{"formula": "substrate-free HfO₂ film 2 cation layers thick, cut parallel to the (010) plane of the monoclinic P21/c crystal", "case": "clean surface", "xc": "r²SCAN+rVV10", "remark": "not checked against measurements; it may have no barrier to the lower form; only metastable", "in-plane surface stress τ in the direction of the 5.09 Å cell vector (positive in tension) [N/m]": -5.06, "in-plane surface stress normal to the 5.09 Å lattice vector (positive = tensile) [N/m]": -0.05, "absolute value of the shear surface stress τxy with x parallel to the 5.09 Å lattice vector [N/m]": 1.02}